{"compound": "tetragonal RuMoHf2", "space_group": "#123", "method": "PBEsol", "calculated E_gap [eV]": 0.00}
{"compound": "tetragonal Ni3PdFe2Mn2", "space_group": "#123", "system": "(110) slab, film thickness 3.7 Å", "method": "PBEsol", "magnetization M [μB per atom]": 2.01}
{"compound": "NiAs-type AlAs", "observed": "AlAs (F-43m): shear modulus = 44 GPa, Young's modulus = 116 GPa", "method": "MACE-MPA-0 (machine-learned potential)", "G_Hill [GPa]": 34.79, "aggregate Young's modulus Y (VRH) [GPa]": 91.33, "elastic constant C11 [GPa]": 118.9, "elastic constant C12 [GPa]": 57.58, "elastic constant C13 [GPa]": 58.38, "elastic constant C33 [GPa]": 148.6}
{"compound": "orthorhombic Al2Ga2Rh3RuTa4", "space_group": "#44", "method": "HSE06", "volume per atom [Å3/atom]": 15.0}
{"compound": "In2Ga3PSb4", "space_group": "Cm", "system": "neutral Ga vacancy (next to 3 P and 1 Sb), 30-atom cell", "method": "LDA", "calculated E_LUMO − E_HOMO [eV]": 0.000}
{"compound": "orthorhombic Ru3V2Nb3", "space_group": "#38", "method": "PBEsol", "electronic DOS in a window of about ±0.4 eV centered on the Fermi energy [states/eV per atom]": 0.935, "mixing enthalpy with respect to Cmmm V5Ru3 and Cmmm Nb5Ru3 [meV atom⁻¹]": 33.80}
{"compound": "TiTaMoRh", "space_group": "F-43m", "system": "Fe substituting for Mo, 1 in 8", "method": "r2SCAN", "remark": "doubtful", "total spin magnetic moment of the cell [μ_B]": 1.963, "maximum site-projected spin moment [μ_B]": 2.168}
{"compound": "monoclinic VNbS5", "space_group": "#11", "system": "isolated sheet, layer count 1", "method": "HSE06+D3(BJ)", "remark": "doubtful: it includes the strain energy of another functional's geometry", "formation energy from the elements [eV per atom]": -0.96}
{"compound": "RbNaAgSb", "space_group": "P21/m", "system": "neutral Ag-on-Sb antisite, 32-atom cell", "method": "PBEsol", "calculated E_LUMO − E_HOMO [eV]": 0.000}
{"compound": "tetragonal Ni3Ir", "space_group": "#123", "method": "PBEsol", "electronic DOS in a window of about ±0.4 eV centered on the Fermi energy [states/eV per atom]": 1.656, "spin polarization near the Fermi level [%]": -16.79, "maximum site-projected spin moment [μ_B]": 0.516}
{"compound": "cubic BaB6", "space_group": "#221", "system": "(110) slab, film thickness 15.0 Å", "observed": "BaB6 (Pm-3m): work function = 3.45 eV (thermionic emission)", "method": "r2SCAN", "WF [eV]": 4.58}
{"compound": "trigonal RhLiRb2Br6", "space_group": "#164", "system": "(10-10) slab, film thickness 12.6 Å", "method": "HSE06", "EA [eV]": 3.25}
{"compound": "rhombohedral TaLi7O6", "space_group": "#146", "system": "Mn_Li center (site 1 of 3), 1/14 substitution", "method": "PBEsol+DMFT", "largest screened d-shell local moment in the paramagnetic phase [μ_B]": 4.838, "maximum instantaneous local moment of a d shell [μ_B]": 4.855}
{"compound": "monoclinic ordered Mg0.25Cd0.375Zn0.375S", "space_group": "#6", "system": "Zn_Cd^0 center (site 1 of 3), periodic cell with 32 atoms", "method": "HISS", "calculated largest E_g near the Fermi energy [eV]": 3.399, "calculated E_LUMO − E_HOMO [eV]": 3.399}
{"compound": "orthorhombic CrMg2SrN4", "space_group": "#31", "system": "(110) slab, film thickness 8.8 Å", "method": "HISS", "VBM depth below vacuum [eV]": 3.56}
{"compound": "rhombohedral CrV3Zr2", "space_group": "#166", "system": "Ta_Zr center, 1/8 substitution", "method": "PET-MAD-S 1.6 (machine-learned potential)", "substitution energy E_sub [eV]": -0.37}